Simulation summary

| Crystal | Case | Theory | Ground-state partial charge on C from Bader analysis [e] | Bader charge of C with the core hole (hole charge included) [e] | Bader electrons gained by the adsorbate upon core-hole creation (overestimates the charge transfer) | Initial-state ΔBE(C 1s) range across like atoms (max − min) [eV] |
|---|---|---|---|---|---|---|
| OH-terminated α-cristobalite SiO2(101) bearing 4.9 single Si–OH groups per square nanometer | C atom (in a molecule with no bond to the surface; bonded to H and 2 C; one of 5 alike) of intact adsorbed aniline, adsorbate coverage of 0.61 per nm² | r2SCAN on r2SCAN+rVV10 geometries | 0.08 | -1.23 | 0.06 | 0.31 |